{"compound": "CN4Zr5", "space_group": "C2/m", "system": "biaxial ε∥ = +3%, (100) plane", "method": "MACE-MPA-0 (machine-learned potential)", "energy relative to the unstrained cell [meV/atom]": 31.39, "mean in-plane stress, positive in tension [GPa]": 12.81}
{"compound": "CPb3", "space_group": "P-4m2", "system": "+3% biaxial strain parallel to (001), zero out-of-plane strain", "method": "PBEsol", "remark": "doubtful", "energy relative to the unstrained cell [meV/atom]": 12.53}
{"compound": "MgGeN2 (magnesium germanium nitride)", "space_group": "R3m", "system": "biaxial ε∥ = +2%, (0001) plane", "method": "PET-OMAD-S (machine-learned potential)", "energy relative to the unstrained cell [meV/atom]": 9.449, "mean in-plane stress, positive in tension [GPa]": 5.995}
{"compound": "CuSbS2 (copper antimony disulfide)", "space_group": "Pnma", "system": "uniaxially strained by +0.5% along [001]", "method": "PBEsol", "energy relative to the unstrained cell [meV/atom]": 0.085, "uniaxial stress, positive in tension [GPa]": 0.358}
{"compound": "HfO6Sr2Zr", "space_group": "I4/m", "system": "biaxial ε∥ = -1.5%, (110) plane", "method": "PET-OMat-S (machine-learned potential)", "energy relative to the unstrained cell [meV/atom]": 7.272, "mean in-plane stress, positive in tension [GPa]": -5.668}
{"compound": "Al2As2BiIn2Sb", "space_group": "Pmm2", "system": "uniaxially strained by -2% along [010]", "method": "r²SCAN", "energy relative to the unstrained cell [meV/atom]": 2.908, "uniaxial stress, positive in tension [GPa]": -1.502}
{"compound": "MoS4W", "system": "isolated sheet, -1% in-plane biaxial strain", "method": "SevenNet-l3i5 (machine-learned potential)", "energy relative to the unstrained cell [meV/atom]": 3.133, "mean in-plane stress, positive in tension [N/m]": -1.750}
{"compound": "CaCd2P2", "space_group": "P-3m1", "system": "uniaxially strained by -0.8% along [11-20]", "method": "PBEsol", "energy relative to the unstrained cell [meV/atom]": 0.535, "uniaxial stress, positive in tension [GPa]": -0.865}